Relaxed structures from a DFT study of an As dangling bond (backed by two Ga and one In) near the interface of Al2O3 on In0.5Ga0.5As(110)

They can include metastable forms and reference structures, such as a clean host or a free molecule. Learned potentials proposed many of the starting structures, and made any amorphous part.

A reaction's end (Al60As54Ga30H5In24O91, net moment 1 μB), relaxed in HSE06:
264
Lattice="11.849 0 0 0 12.4576 0 0.4713 -0.3127 30.4117" pbc="T T T"
As 1.654 4.151 0.133
As 1.615 8.251 0.178
As 7.348 8.257 0.166
As 1.637 0.013 0.295
As 7.805 4.132 0.425
Ga 3.091 6.22 0.476
Ga 9.06 1.897 0.641
Ga 8.887 6.448 0.645
Ga 8.936 10.011 0.721
Ga 2.728 10.32 0.795
As 7.739 12.273 0.818
Ga 2.776 2.128 0.85
H 8.562 12.283 2.094
In 0.221 4.151 2.336
In 0.267 8.242 2.425
In 6.051 8.236 2.449
In 6.108 4.191 2.48
As 10.437 6.219 2.535
In 0.161 12.385 2.468
As 4.46 2.143 2.617
As 10.487 2.055 2.613
As 4.433 6.192 2.567
As 4.406 10.286 2.583
As 10.449 10.265 2.629
In 5.841 12.424 2.679
As 1.716 -0.023 4.596
Ga 8.996 2.059 4.629
As 7.655 4.146 4.59
As 1.682 4.155 4.556
Ga 3.115 6.193 4.64
Ga 9.03 6.226 4.598
As 1.731 8.259 4.6
As 7.624 8.281 4.561
Ga 8.987 10.354 4.64
As 7.595 -0.016 4.651
Ga 3.052 2.09 4.676
Ga 3.063 10.348 4.662
In 0.105 4.146 6.649
In 0.103 8.305 6.647
In 0.111 0.003 6.665
As 4.434 2.081 6.734
As 10.36 2.069 6.701
In 6.048 4.145 6.668
As 4.452 6.213 6.707
As 10.37 6.226 6.67
In 6.042 8.289 6.656
As 4.46 10.376 6.691
As 10.361 10.386 6.691
In 6.036 0.01 6.755
As 7.633 4.162 8.748
Ga 3.051 6.241 8.746
Ga 8.998 6.24 8.732
As 1.689 8.323 8.73
As 7.633 8.314 8.738
Ga 3.062 10.395 8.727
As 1.691 0.014 8.752
As 7.628 0.024 8.823
Ga 3.051 2.098 8.801
Ga 9 2.094 8.788
As 1.677 4.165 8.755
Ga 8.988 10.401 8.755
In 11.944 0.036 10.831
In 6.026 4.17 10.816
As 4.43 6.245 10.789
As 10.38 6.251 10.784
In 6.023 8.317 10.806
In 11.952 8.353 10.818
As 4.464 10.414 10.753
As 10.338 10.416 10.819
In 6.015 0.056 10.895
As 4.41 2.113 10.886
As 10.346 2.108 10.883
In 11.963 4.163 10.866
Ga 3.053 6.278 12.833
Ga 8.981 6.258 12.813
Ga 3.131 10.441 12.81
Ga 8.901 10.428 12.838
As 1.726 0.028 12.884
As 7.58 4.199 12.917
As 7.583 8.313 12.906
As 1.728 8.381 12.863
As 7.568 0.064 13.003
Ga 3.086 2.113 13.007
Ga 8.942 2.113 12.953
As 1.708 4.191 12.954
In 11.858 0.004 14.843
As 10.441 6.324 14.817
As 4.545 10.556 14.819
As 4.318 6.288 14.929
In 5.905 8.363 14.947
In 11.968 8.462 14.931
As 10.26 10.411 14.858
As 10.405 2.152 15.015
In 5.941 4.241 15.011
As 4.425 2.124 15.145
In 11.99 4.202 15.062
In 6.226 0.149 15.296
Ga 8.667 6.293 16.466
As 7.867 4.067 16.747
Ga 2.611 6.469 16.721
Ga 3.041 10.383 16.719
As 1.605 -0.031 16.919
Ga 8.908 10.372 16.923
Ga 2.788 2.094 17.054
As 7.444 8.299 17.093
As 1.418 8.54 17.14
As 1.444 4.306 17.334
Ga 9.848 1.581 17.387
As 7.806 0.108 17.467
H 4.037 10.519 17.946
O 3.62 6.573 18.343
O 10.306 9.976 18.272
O 10.878 2.756 18.535
O 3.393 1.46 18.912
O 10.538 0.44 18.998
H 7.898 2.507 19.029
O 5.1 4.013 19.167
Al 11.343 4.383 19.236
O 9.801 5.168 19.181
Al 11.003 11.281 19.215
Al 2.135 0.113 19.296
H 8.731 3.833 19.333
Al 3.912 5.23 19.429
Al 3.848 7.791 19.594
Al 7.029 8.416 19.624
O 5.137 8.984 19.58
O 8.053 3.187 19.708
Al 9.736 9.063 19.703
O 8.054 9.834 19.705
O 0.809 11.127 19.709
O 8.762 7.613 19.759
Al 11.223 1.757 20.033
Al 4.071 2.651 20.042
O 6.262 11.497 20.101
O 2.834 4.061 20.232
O 1.131 1.276 20.327
O 2.277 8.307 20.347
O 3.2 11.22 20.251
Al 6.411 3.898 20.409
O 0.699 5.636 20.445
Al 8.94 6.04 20.371
Al 4.848 10.551 20.373
O 5.829 2.199 20.518
Al 1.88 10.052 20.532
O 7.283 5.472 20.626
O 4.518 6.476 20.557
O 11.273 8.483 20.663
Al 6.275 0.593 20.824
O 10.086 10.698 20.759
Al 8.083 11.145 20.8
O 11.082 3.483 20.858
Al 0.778 7.337 20.922
O 8.017 0.465 21.146
O 6.702 7.934 21.391
Al 1.697 4.547 21.505
Al 5.945 6.267 21.609
O 10.653 1.079 21.688
O 3.534 2.093 21.712
Al 1.865 1.718 21.854
O 5.474 4.418 21.921
O 9.819 5.904 21.957
Al 11.176 9.892 21.983
O 5.189 0.313 22.121
O 4.966 10.117 22.14
Al 9.005 1.365 22.24
O 1.186 9.909 22.154
Al 10.242 4.158 22.275
O 7.761 10.435 22.426
O 8.778 3.095 22.65
O 1.192 3.151 22.581
Al 6.457 9.206 22.572
O 2.645 5.392 22.723
O 0.583 7.036 22.73
O 1.407 0.44 23.013
Al 4.818 1.916 23.002
Al 11.457 0.363 23.087
Al 10.652 7.1 23.059
O 5.213 6.534 23.184
O 10.425 8.826 23.194
Al 4.356 4.956 23.323
O 11.035 11.18 23.309
Al 4.744 11.528 23.291
O 8.948 0.39 23.725
Al 1.961 9.606 23.725
O 11.161 4.351 23.755
O 2.898 8.131 23.839
O 6.457 1.908 23.884
Al 1.988 6.559 23.93
Al 7.959 11.344 23.98
Al 7.596 3.25 24.123
O 4.28 3.359 24.065
O 4.095 0.687 24.21
O 6.143 8.673 24.198
O 3.194 10.843 24.161
O 6.257 11.629 24.216
Al 0.485 2.948 24.33
O 11.176 1.524 24.374
Al 4.534 7.586 24.411
Al 2.349 0.512 24.53
Al 10.719 9.983 24.612
O 6.922 4.694 24.676
O 10.155 6.679 24.678
O 3.605 5.977 24.92
O 0.696 9.629 24.923
O 2.066 2.181 25.007
O 8.871 10.225 24.972
Al 9.506 1.243 25.236
Al 6.002 0.627 25.273
Al 11.252 5.286 25.3
O 8.814 2.872 25.371
O 0.925 6.343 25.407
Al 3.705 2.735 25.596
O 12.099 3.786 25.892
Al 6.557 8.448 25.914
O 7.723 0.418 25.959
Al 3.317 10.974 26.002
O 2.044 -0.261 26.073
O 7.531 6.955 26.09
O 4.825 8.117 26.135
Al 9.278 6.975 26.192
Al 6.85 5.257 26.301
O 4.926 11.403 26.322
O 5.039 1.762 26.358
O 10.777 10.261 26.385
Al 3.787 5.564 26.649
O 3.004 3.939 26.756
O 10.195 5.584 26.786
O 2.52 9.651 26.841
Al 0.657 9.897 26.78
Al 8.987 10.045 26.795
O 10.089 1.371 26.887
O 7.141 9.761 26.93
O 5.375 5.388 27.095
Al 8.985 3.003 27.17
Al 1.192 6.772 27.152
Al 1.338 3.619 27.283
O 9.451 8.321 27.306
O 2.906 6.912 27.448
O 7.728 4.255 27.497
Al 3.745 8.512 27.525
O 12.152 8.225 27.59
Al 7.925 0.291 27.722
Al 5.762 10.677 27.695
O 0.952 1.926 27.847
Al 1.764 0.266 27.862
O 0.746 5.23 27.962
O 0.499 11.403 27.976
O 9.078 11.419 27.977
Al 4.976 1.153 28.092
O 3.41 0.497 28.245
Al 11.091 1.807 28.247
O 6.293 -0.18 28.3
O 8.039 1.938 28.279
O 10.405 3.454 28.335
Al 10.865 5.155 28.368
O 4.745 9.528 28.49
Al 10.673 8.21 28.631
Al 10.722 11.437 28.784
Al 6.946 3.267 28.858
O 5.433 2.506 29.051
O 10.514 6.56 29.358
O 10.693 0.662 29.503
O 10.582 9.771 29.494
H 4.642 5.92 29.743

A reaction's end (Al60As54Ga30H5In24O91, net moment 1 μB), relaxed in HSE06:
264
Lattice="11.849 0 0 0 12.4576 0 0.4713 -0.3127 30.4117" pbc="T T T"
As 1.676 4.134 0.153
As 1.648 8.221 0.196
As 7.367 8.253 0.193
As 1.659 12.442 0.302
As 7.814 4.126 0.433
Ga 3.125 6.19 0.496
Ga 9.079 1.897 0.644
Ga 8.904 6.442 0.664
Ga 8.956 10.015 0.73
Ga 2.754 10.295 0.809
As 7.759 12.269 0.832
Ga 2.795 2.103 0.862
H 8.587 12.282 2.105
In 0.252 4.125 2.358
In 0.299 8.21 2.441
In 6.145 4.16 2.516
In 6.081 8.209 2.478
In 0.199 12.361 2.485
As 10.514 2.029 2.622
As 4.491 2.113 2.63
As 4.47 6.16 2.593
As 10.463 6.19 2.556
As 10.484 10.24 2.634
As 4.433 10.256 2.603
In 5.87 12.393 2.703
Ga 9.037 2.014 4.649
As 1.72 4.113 4.579
As 7.692 4.101 4.637
Ga 9.069 6.18 4.635
As 1.767 8.211 4.621
As 7.668 8.238 4.583
Ga 9.032 10.311 4.649
As 1.756 12.397 4.618
Ga 3.096 2.051 4.696
Ga 3.156 6.147 4.668
Ga 3.097 10.304 4.685
As 7.634 12.396 4.668
In 0.161 -0.05 6.69
As 10.403 2.013 6.724
In 0.151 4.089 6.673
In 6.104 4.091 6.738
As 4.499 6.154 6.738
As 10.41 6.164 6.721
In 0.15 8.238 6.675
In 6.089 8.231 6.676
As 4.501 10.316 6.715
As 10.417 10.328 6.697
In 6.08 -0.05 6.773
As 4.485 2.028 6.757
As 7.698 8.241 8.747
As 1.749 -0.051 8.777
As 7.685 -0.051 8.834
Ga 3.11 2.034 8.826
Ga 9.054 2.021 8.816
As 1.727 4.094 8.78
As 7.682 4.089 8.843
Ga 3.108 6.163 8.783
Ga 9.055 6.163 8.805
As 1.738 8.243 8.763
Ga 3.11 10.32 8.757
Ga 9.051 10.33 8.758
As 4.503 6.154 10.83
In 6.092 8.226 10.805
As 4.526 10.315 10.775
As 10.405 10.332 10.818
In 6.073 -0.038 10.9
In 12.008 -0.046 10.859
As 4.488 2.03 10.907
As 10.399 2.027 10.91
In 0.168 4.084 10.891
As 10.415 6.158 10.894
In 12.003 8.25 10.852
In 6.105 4.088 10.951
Ga 3.207 10.316 12.84
Ga 8.953 10.358 12.818
As 1.827 -0.083 12.887
As 1.805 4.087 12.948
Ga 3.143 6.175 12.88
As 7.656 8.229 12.899
As 1.792 8.257 12.89
As 7.614 -0.018 13.01
Ga 3.166 2.009 13.014
Ga 9.015 2.017 12.992
Ga 9.034 6.165 12.967
As 7.635 4.105 13.117
In 11.964 -0.115 14.836
As 10.368 10.307 14.784
In 12.005 8.313 14.934
As 4.603 10.4 14.866
As 10.534 2.018 14.963
In 0.244 4.086 15.035
As 4.367 6.202 15.026
As 10.492 6.154 14.987
In 6.02 8.224 14.956
As 4.457 1.991 15.185
In 5.931 4.114 15.201
In 6.255 0 15.294
Ga 2.601 6.468 16.769
As 7.856 8.136 16.848
Ga 3.063 10.323 16.751
Ga 9.041 10.373 16.837
As 1.649 -0.085 16.931
As 7.968 3.78 16.968
Ga 9.104 5.975 17.029
Ga 2.815 2.048 17.077
As 1.39 8.527 17.154
Ga 9.696 1.672 17.272
As 1.472 4.257 17.337
As 7.838 -0.016 17.42
H 4.04 10.455 17.983
O 10.313 10.012 18.276
O 3.551 6.637 18.401
O 10.689 2.862 18.504
H 6.452 7.206 18.678
O 3.376 1.488 18.93
O 7.671 3.546 18.899
O 9.938 5.545 18.887
O 10.512 0.504 18.957
O 4.988 4.077 19.095
Al 11.335 4.468 19.14
H 8.593 3.421 19.16
Al 10.952 11.348 19.219
Al 2.085 0.16 19.311
Al 3.847 5.302 19.48
Al 3.843 7.853 19.642
O 7.94 9.827 19.637
Al 6.949 8.349 19.714
O 5.071 9.083 19.666
Al 9.667 9.121 19.69
O 0.749 11.198 19.752
O 8.741 7.668 19.856
Al 11.146 1.83 19.968
Al 4.037 2.718 20.036
O 6.21 11.587 20.068
Al 6.375 3.979 20.223
O 2.776 4.106 20.242
O 1.072 1.382 20.272
Al 8.961 6.058 20.299
O 3.143 11.301 20.267
O 0.66 5.696 20.403
O 2.24 8.369 20.352
Al 4.798 10.648 20.394
O 5.834 2.293 20.473
Al 1.838 10.11 20.54
O 4.47 6.525 20.617
O 11.243 8.554 20.648
O 7.349 5.424 20.694
O 9.992 10.735 20.732
Al 7.989 11.17 20.719
Al 6.266 0.686 20.783
O 10.923 3.604 20.759
Al 0.741 7.4 20.895
O 8.004 0.513 21.09
Al 1.634 4.616 21.487
O 6.664 7.939 21.478
Al 5.94 6.266 21.631
O 10.629 1.161 21.657
O 3.498 2.139 21.694
Al 1.819 1.789 21.807
O 5.394 4.455 21.84
O 9.833 5.937 21.885
Al 11.125 9.94 21.953
O 5.206 0.4 22.103
Al 8.977 1.385 22.217
O 1.139 9.961 22.154
O 4.927 10.21 22.159
Al 10.191 4.202 22.258
O 7.695 10.485 22.38
O 1.1 3.207 22.521
O 8.738 3.122 22.598
Al 6.393 9.257 22.582
O 2.583 5.438 22.712
O 0.545 7.08 22.706
Al 11.432 0.412 23.044
O 1.375 0.497 22.958
Al 4.799 1.99 22.972
Al 10.613 7.15 23.02
O 5.196 6.53 23.216
O 10.387 8.875 23.177
Al 4.29 4.992 23.262
O 10.988 11.234 23.275
Al 4.725 11.623 23.288
O 8.905 0.428 23.702
O 11.103 4.381 23.736
Al 1.926 9.662 23.709
O 2.867 8.187 23.825
O 6.437 1.981 23.874
Al 1.943 6.615 23.922
Al 7.926 11.375 23.93
O 4.256 3.417 24.042
Al 7.598 3.304 24.093
O 3.133 10.933 24.139
O 4.068 0.756 24.172
O 6.078 8.726 24.207
O 6.239 11.705 24.219
O 11.142 1.553 24.347
Al 0.438 2.983 24.301
Al 4.492 7.609 24.41
Al 2.323 0.537 24.48
O 6.966 4.758 24.649
O 10.101 6.709 24.634
Al 10.685 10.036 24.588
O 2.03 2.218 24.949
O 3.524 6.028 24.908
O 0.66 9.684 24.907
O 8.834 10.277 24.948
Al 6.026 0.728 25.24
Al 9.476 1.27 25.221
O 8.805 2.909 25.345
Al 11.207 5.328 25.271
O 0.868 6.395 25.392
Al 3.667 2.766 25.56
O 12.064 3.828 25.859
Al 6.508 8.481 25.915
O 2.01 -0.203 26.048
O 7.712 0.493 25.957
Al 3.264 11.011 25.985
O 7.492 6.996 26.088
O 4.784 8.126 26.141
Al 9.239 7.016 26.159
O 5.009 1.797 26.332
Al 6.828 5.287 26.279
O 4.872 11.393 26.313
O 10.738 10.302 26.366
Al 3.744 5.597 26.623
O 2.966 3.964 26.726
O 10.165 5.633 26.762
O 2.476 9.684 26.828
Al 0.616 9.931 26.766
Al 8.949 10.083 26.774
O 10.072 1.405 26.867
O 7.106 9.795 26.923
O 5.335 5.392 27.039
Al 8.957 3.03 27.149
Al 1.153 6.804 27.14
Al 1.3 3.655 27.246
O 9.42 8.358 27.28
O 2.867 6.939 27.445
O 7.697 4.278 27.485
Al 3.703 8.544 27.519
O 12.118 8.26 27.583
Al 7.891 0.323 27.718
Al 5.716 10.702 27.685
Al 1.731 0.313 27.82
O 0.92 1.969 27.827
O 0.716 5.253 27.946
O 0.469 11.447 27.958
O 9.045 11.452 27.967
Al 4.941 1.189 28.068
O 3.368 0.548 28.231
Al 11.06 1.843 28.232
O 6.254 -0.149 28.275
O 8.029 1.965 28.279
O 10.375 3.49 28.311
Al 10.831 5.19 28.341
O 4.71 9.546 28.493
Al 10.633 8.237 28.611
Al 10.693 11.468 28.769
Al 6.934 3.289 28.857
O 5.419 2.53 29.034
O 10.493 6.587 29.345
O 10.676 0.695 29.492
O 10.561 9.799 29.478
H 4.682 5.887 29.768
